Computed values

compound & symmetry & system & method & remark & result \\
\hline
Si$_2$N$_2$O (disilicon dinitride oxide) & Cmc2$_1$ & boron in an interstitial position (B$_\text{i}$), at the global minimum of its migration energy profile & r2SCAN & not checked against measurements & charge-state -1 relaxation volume, Fermi level pinned to the valence band edge 13.1 Å^3; trace of the relaxation volume tensor for q = -1, E$_F$ at the CBM 2.5 Å^3 \\
SiMe3(NHSiMe3) adsorbed on α-cristobalite SiO2(101) with 4.9 single silanols per nm² & - & undissociated, 0.61 molecules/nm² & r²SCAN+rVV10 & - & adsorbate charge state from Bader charge analysis (net charge, electron gain negative) 0.08 e; vacuum-level change caused by the adsorbate -0.47 eV \\
InGaZnO$_4$ quenched into the amorphous state at 270 K ps⁻¹ & - & In atom (bonded to 6 O; 2.86 Å from the defect) at interstitial H (charge -1; as a hydroxyl; nearest metals Zn at 2.5 Å, Ga at 2.6 Å, Zn at 2.6 Å, Ga at 2.8 Å and In at 2.8 Å) & r2SCAN & not checked against measurements; a learned potential made the glass; it may ionize in a larger cell; metals trap two of the electrons, and in HSE06 such forms are almost never as stable as charge +1; without the cell's charged background, about 0.2 eV higher per unit of positive charge; with the core hole its sign may differ & In 1s binding energy shift in the initial-state approximation, relative to the In mean in the pristine film -0.05 eV; initial-state contribution to the In 1s binding energy shift, referenced to the same atom with no defect present 0.00 eV \\
gaseous CF3CH2OCF2CHF2⁺ & - & doublet, cation of: 1,1,2,2-tetrafluoroethyl 2,2,2-trifluoroethyl ether & ωB97X-D3(BJ) & - & minimum Hirshfeld charge on a single F atom -0.07 e; most positive Hirshfeld charge on a single F atom 0.03 e; minimum q$_{Hirshfeld}$ over C atoms not bonded to H 0.24 e; maximum partial charge (Hirshfeld) on one C with no bonded H neighbors 0.31 e; net Hirshfeld charge on the CH$_2$ fragment 0.25 e; net atomic charge of oxygen in the Hirshfeld scheme -0.06 e \\
bond cleavage in adsorbed SiH$_2$Br yielding SiHBr* + H* on the Mo/Si termination of tetragonal MoSi$_2$(110) & - & - & RPBE//rev-vdW-DF2 & a lower path, on which other bonds change too, may exist; further bonds break past the saddle & activation barrier relative to the adsorbed reactant 0.61 eV \\
gaseous SiH3OCH3 & - & 10 Pa diluted in 100 Pa N$_2$ & unimolecular rate theory on ωB97M(2)//PBE0-D3(BJ) & the same calculation in ωB97M-V missed its lab check on main-group rates & log10(k$_{tot}$/s⁻¹) for one-step unimolecular decomposition at 100 °C -25.3; log10(k$_{tot}$/s⁻¹) for one-step unimolecular decomposition at 200 °C -17.1; log10(k$_{tot}$/s⁻¹) for one-step unimolecular decomposition at 300 °C -11.7; log10(k$_{tot}$/s⁻¹) for one-step unimolecular decomposition at 400 °C -7.9; temperature at which the overall one-step unimolecular dissociation rate reaches 0.01 s⁻¹ 650 °C \\
Cr-doped monoclinic HfO$_2$ (P21/c) with Cr on 6.25% of cation sites and charge-compensating vacancies on 1.56% of O sites & - & relaxed lattice parameters and positions (zero stress), one Hf$_{30}$Cr$_2$O$_{63}$ SQS, no configurational averaging & r²SCAN+rVV10 & not checked against measurements & shortest lattice parameter of the pseudocubic cell 5.090 Å; median of the three pseudocubic lattice parameters 5.149 Å; longest edge of the pseudocubic cell 5.277 Å \\
L12 Zr$_3$Al & - & at the r2SCAN equilibrium geometry & PBEsol + Boltzmann transport with a constant mean free path & the same calculation in r2SCAN missed its lab check; the mean Hall coefficient's sign depends on the scattering that is assumed & ordinary Hall coefficient R$_0$ in the weak-field limit at 295 K (negative for electron-like carriers) 2.26 ×10⁻¹⁰ m³/C \\